We ran harmonic transition-state theory on optB88-vdW//rev-vdW-DF2 on the reaction Al(CH3)2Cl* → Al(CH3)Cl* + CH3* on Al-terminated γ-TiAl(110) precovered with 6.6 I per nm² (1.37 nm² cell) (remark: the same calculation in rev-vdW-DF2 missed its lab check on clean surfaces' barriers; the saddle has no imaginary mode on a rigid slab; the surface itself rearranges; the layer rearranges into a higher form than its reference, and a lower one may exist; may include a further rebuilding of the surface; may be too fast, as any rise to the separated fragments isn't counted) and found that its log10 of the reactive sticking coefficient at 300 °C, neglecting site blocking by the layer is -20.3. We ran PBEsol at r²SCAN's lattice on the (V_C–N_C) defect complex in 3C-SiC (F4̄3m) (3C polytype, charge 0, Cs symmetry) and found that its interatomic distance d_N–Si from the defect N, averaged over 3 adjacent Si atoms is 1.809 angstrom. When Al at the coincidence interface of Ru(0001) with Si-terminated 3C-SiC(111) (one solute atom per 0.76 nm², matched at 4:3 surface cells, rotated by 30°, SiC strained by 1.4% and 1.4%) is calculated with DFT (r2SCAN) (remark: not checked against measurements; an idealized interface, with no sites tried inside the SiC), the E_seg,min (from a bulk Ru substitutional site, negative if bound) is -0.60 eV. When one N2 molecule in Ga₂O₃ in the amorphous state (at one cell's lowest site, centred 2.12 Å from the nearest atom of the undisturbed glass, closest contact N to O 2.47 Å, at rest) is calculated with r²SCAN+rVV10 (remark: a learned potential made the glass), the net Bader charge on the molecule is -0.08 e, the length of the intramolecular bond (r_intra) is 1.112 angstrom, the largest shift in position of a host atom is 0.53 angstrom and the strain energy of the glass network is 0.51 eV. When an O atom (bonded to 2 Ga and 1 Zn; 2.97 Å from the defect) at an O vacancy with one H 2.1 Å away (charge -1; as H on metal; the missing O was bonded to 1 Ga and 2 Zn; the metals nearest to the vacant site are Ga at 1.5 Å, Zn at 1.6 Å, Zn at 1.9 Å, Ga at 3.3 Å and Zn at 3.4 Å) in amorphous oxide with a metal composition of In:Ga:Zn = 1:1:4 is calculated with DFT (r2SCAN) (remark: not checked against measurements; a learned potential made the glass; it may ionize in a larger cell; metals trap two of the electrons, and in HSE06 such forms are almost never as stable as charge +1; without the cell's charged background, about 0.2 eV higher per unit of positive charge; with the core hole its sign may differ), the initial-state ΔBE(O 1s) vs. the O mean in the defect-free film is -0.13 eV and the O 1s BE shift (initial state only, same atom, defective minus pristine) is -0.27 eV. When the reaction Si₃H₈* → SiH₃SiH₂* + SiH₃* on the Ni/Si termination of NiSi(111) precovered by Cl at 6.9 per nm² (1.16 nm² cell) is calculated with optB88-vdW//rev-vdW-DF2 (remark: the same calculation in rev-vdW-DF2 missed its lab check on clean surfaces' barriers; it binds differently on the clean surface), the transition-state destabilization relative to the clean surface, both energies referenced to the gas (positive = less stable) is 1.43 eV. When Si-site Be at a full 60° dislocation in Si (Fd3̄m) (Burgers vector 1/2⟨110⟩, line along ⟨110⟩, glide plane (111), core structure: glide set, with a 5/7 ring and its core atoms paired along the line, one defect per 15.4 Å of line) is calculated with DFT (r2SCAN), the nearest-neighbour distance of Be in the bulk, charge state -2 is 2.21 angstrom and the Löwdin atomic charge on Be in the bulk (q = -2) is 1.36 e. We ran PBE0-D3(BJ)/SMD//B3LYP-D4 on the aqueous reaction H2O + Si(OH)2(CF3)(OSiH3) → SiH3(OH) + Si(OH)3(CF3) (undissociated molecules at 1 mol/L in pure water, no explicit solvent) (remark: checked against only a few measurements) and found that its reaction Gibbs energy ΔrG at 25 °C is 3.3 kJ/mol.